DFT results

| formula | space group | case | method | remark | result | expt. |
|---|---|---|---|---|---|---|
| antipolar Pbca ZrO₂ (201) slab in vacuum (8 cation layers) | - | 3 adsorbed H₂O per face per 75 Å² surface unit cell, indices based on a 10.1 × 5.3 × 5.1 Å unit cell | LDA on r2SCAN+rVV10 geometries | the same calculation in r2SCAN+rVV10 missed its lab check | surface energy (mean of both faces, relative to the crystal and free H2O at 0 K) 0.4 J/m²; energy change from the bare film (per H2O taken up, negative if favorable) -2.010 eV | - |
| a free-standing (011) film of 10 cation layers cut from monoclinic (P21/c) HfO2 | - | bare | LDA on r2SCAN+rVV10 geometries | not checked against measurements | surface energy (mean of both faces) 1.8 J/m²; energy relative to the bulk monoclinic (P21/c) phase 426.6 meV per cation; magnitude of the difference between its faces' vacuum levels 0.00 eV | - |
| Al₃Ta | I4/mmm | (001)-oriented surface, outer planes as cut: Al2/AlTa/Al2/AlTa at depths of 0.0/2.1/4.3/6.4 Å, axes: 3.8 × 3.8 × 8.6 Å | RPBE//rev-vdW-DF2 | not checked against measurements | surface energy (at mid-range chemical potentials) 1.6 J/m² | - |
| vacuum-separated Hf₀.₅Zr₀.₅O₂ (111) slab containing 2 cation layers and constructed from the monoclinic structure (space group P21/c) | - | cations ordered in alternating Hf and Zr planes, 4 H₂O per surface, in-plane cell area 49 Å² | LDA on r2SCAN+rVV10 geometries | the same calculation in r2SCAN+rVV10 missed its lab check | surface energy (mean of both faces, relative to the crystal and free H2O at 0 K) -0.5 J/m²; energy change from the bare film (per H2O taken up, negative if favorable) -1.591 eV | - |
| a free-standing (010) film of 10 cation layers cut from β (C2/m) Ga2O3 | - | indexed on a 12.2 × 3.0 × 5.8 Å cell, at +2% biaxial strain, bare | LDA on r2SCAN+rVV10 geometries | not checked against measurements | surface energy (mean of both faces, relative to the equally strained crystal) 1.6 J/m²; energy relative to the bulk β (C2/m) phase without strain 395.5 meV per cation; energy of the equally strained crystal that it was cut from relative to the bulk β (C2/m) phase without strain 43.6 meV per cation; magnitude of the difference between its faces' vacuum levels 0.00 eV | - |
| Cu | Fm-3m | (701)-oriented surface, vicinal to (100), no surface reconstruction | r2SCAN+rVV10 on rescaled PBEsol geometries | not checked against measurements | surface energy 2.1 J/m² | Cu (Fm-3m): mean surface energy 1.78 J/m² |
| a free-standing (101) film of 4 cation layers cut from anatase (I41/amd) TiO2 | - | 2×1 cell, with 1 H2O taken up on each face per 39 Å² cell | PBEsol on r2SCAN+rVV10 geometries | the same calculation in r2SCAN+rVV10 missed its lab check | surface energy (mean of both faces, relative to the crystal and free H2O at 0 K) 0.2 J/m²; energy change from the bare film (per H2O taken up, negative if favorable) -0.846 eV | - |
| unsupported (10-10) slab of corundum-type α-Al₂O₃ (space group R-3c) containing 12 cation layers | - | 2 adsorbed H₂O per face per 62 Å² surface unit cell, indices based on a 4.8 × 4.8 × 13.0 Å unit cell | r2SCAN on r2SCAN+rVV10 geometries | the same calculation in r2SCAN+rVV10 missed its lab check | surface energy (mean of both faces, relative to the crystal and free H2O at 0 K) 1.3 J/m²; energy change from the bare film (per H2O taken up, negative if favorable) -2.151 eV | - |
| CoSi₂ | Fm-3m | (311)-oriented surface, outer planes as cut: Co/Si/Si/Co at depths of 0.0/0.4/1.2/1.6 Å | RPBE//rev-vdW-DF2 | not checked against measurements | surface energy (at mid-range chemical potentials) 2.1 J/m² | - |
| NbAl3 | I4/mmm | (101) surface, outer planes as cut: Al/Nb/Al/Al at depths of 0.0/0.9/1.8/2.6 Å, axes: 3.8 × 3.8 × 8.6 Å | r2SCAN+rVV10//rev-vdW-DF2 | not checked against measurements | surface energy (at mid-range chemical potentials) 2.8 J/m² | - |
| 10-cation-layer free-standing (0001) slab of hexagonal wurtzite AlN (P63mc) | - | (2×2) cell, F⁻(ads) on the + face, H⁺(ads) on the − face, 3 of each per 33 Å² | PBEsol on r2SCAN+rVV10 geometries | not checked against measurements | surface energy (mean of both faces, relative to the crystal and free HF at 0 K) 0.0 J/m²; energy relative to the bulk wurtzite (P63mc) phase and free HF at 0 K -0.6 meV per cation; energy change from the bare film (per pair of charges put on the faces, taking up HF, negative if favorable) -5.197 eV | - |
| TiN | Fm-3m | (9 -1 1) surface, unreconstructed, vicinal to (100), second lowest-energy edge termination in PBEsol at midway chemical potentials, whose least coordinated atom is Ti with 3 neighbours, with 0.5 fewer N atoms per period than the crystal and its terraces would have | r2SCAN+rVV10 on rescaled PBEsol geometries | not checked against measurements; run without spin, though a magnetic state lies lower | surface energy (chemical potentials midway between the pure elements' limits) 2.4 J/m² | - |
| IrSi | Pnma | (111)-oriented surface, outer planes as cut: Ir/Ir/Si/Ir at depths of 0.0/0.2/1.1/1.3 Å, axes: 5.6 × 3.3 × 6.3 Å | optB88-vdW//rev-vdW-DF2 | not checked against measurements | surface energy (at mid-range chemical potentials) 2.2 J/m² | - |
| free-standing rs-MgO(110) (bulk space group Fm-3m, thickness of 10 cation layers) | - | 3 adsorbed H₂O per face in a 2×2 cell (50 Å²) | PBEsol on r2SCAN+rVV10 geometries | the same calculation in r2SCAN+rVV10 missed its lab check | surface energy (mean of both faces, relative to the crystal and free H2O at 0 K) 0.2 J/m²; energy change from the bare film (per H2O taken up, negative if favorable) -2.182 eV | - |
| a free-standing (100) film of 6 cation layers cut from rutile (P42/mnm) SnO2 | - | 2×1 cell, with 2 × (O replaced by NH) on each face per 30 Å² cell | LDA on r2SCAN+rVV10 geometries | not checked against measurements | surface energy (mean of both faces, relative to the crystal and free NH3 and H2O at 0 K) 1.8 J/m²; energy relative to the bulk rutile (P42/mnm) phase and free NH3 and H2O at 0 K 558.4 meV per cation; energy change from the bare film (per O replaced by NH, taking up NH3 and giving off H2O, negative if favorable) 0.217 eV | - |
| Mo | Im-3m | (321)-oriented surface | rev-vdW-DF2 | not checked against measurements | surface energy 3.3 J/m² | Mo (bcc, Im-3m): mean surface energy 2.2 J/m² |
| free-standing (110) film of 10 cation layers cut from zinc blende (F-43m) GaN | - | hkl relative to a 4.5 Å × 4.5 Å × 4.5 Å cell, unpassivated | LDA on r2SCAN+rVV10 geometries | not checked against measurements | surface energy (mean of both faces) 2.1 J/m²; energy relative to the bulk wurtzite (P63mc) phase 390.9 meV per cation; energy of the crystal that it was cut from relative to the bulk wurtzite (P63mc) phase 11.4 meV per cation; magnitude of the difference between its faces' vacuum levels 0.00 eV | - |
| Si₂V | P6₂22 | (10-10)-oriented surface, outer planes as cut: Si/V2/Si/Si2 at depths of 0.0/0.7/1.4/2.0 Å | optB88-vdW//rev-vdW-DF2 | not checked against measurements | surface energy (at mid-range chemical potentials) 2.6 J/m² | - |
| RhSi | Pnma | (001)-oriented surface, outer planes as cut: Rh/Si/Si/Rh at depths of 0.0/0.9/1.7/2.6 Å, axes: 5.6 × 3.1 × 6.4 Å | rev-vdW-DF2 | not checked against measurements | surface energy 2.7 J/m² | - |
| a free-standing (110) film of 8 cation layers cut from zinc blende (F-43m) ZnO | - | indexed on a 4.5 × 4.5 × 4.5 Å cell, bare | r2SCAN on r2SCAN+rVV10 geometries | not checked against measurements | surface energy (mean of both faces) 1.2 J/m²; energy relative to the bulk wurtzite (P63mc) phase 281.1 meV per cation; energy of the crystal that it was cut from relative to the bulk wurtzite (P63mc) phase 17.6 meV per cation; magnitude of the difference between its faces' vacuum levels 0.00 eV | - |
| free-standing (11-20) film of 3 cation layers cut from hexagonal (P-3m1) La2O3 | - | hkl relative to a 3.9 Å × 3.9 Å × 6.1 Å cell, unpassivated | r2SCAN on r2SCAN+rVV10 geometries | not checked against measurements | surface energy (mean of both faces) 1.1 J/m²; energy relative to the bulk hexagonal (P-3m1) phase 951.8 meV per cation; magnitude of the difference between its faces' vacuum levels 0.01 eV | - |
| Al₃V | I4/mmm | (103)-oriented surface, outer planes as cut: V/Al/Al/Al at depths of 0.0/0.6/1.1/1.7 Å, axes: 3.8 × 3.8 × 8.3 Å | optB88-vdW//rev-vdW-DF2 | not checked against measurements | surface energy (at mid-range chemical potentials) 2.5 J/m² | - |
| Al₅W | P6₃22 | (10-12)-oriented surface, outer planes as cut: Al2/Al2/AlW/Al2 at depths of 0.0/0.5/1.0/1.5 Å | RPBE//rev-vdW-DF2 | not checked against measurements | surface energy (at mid-range chemical potentials) 1.5 J/m² | - |